According to r²SCAN+rVV10, LiCdSb [No. 216] has a crystal density of 5.45 g/cm³ and a cohesive energy of 2.37 eV/atom.